We ran DFT-r2SCAN on LiPd<sub>2</sub>AgH<sub>2</sub> [Cmmm, #65] and found that its Pd quadrupolar coupling magnitude is 139 MHz, its highest pure quadrupole resonance frequency of palladium is 41.7 MHz, its Ag-site V<sub>zz</sub> is 6.50 ×10²¹ V/m², its (V<sub>xx</sub> − V<sub>yy</sub>)/V<sub>zz</sub> at the Ag site is 0.34, its H-site V<sub>zz</sub> is -0.14 ×10²¹ V/m² and its (V<sub>xx</sub> − V<sub>yy</sub>)/V<sub>zz</sub> at the H site is 0.02.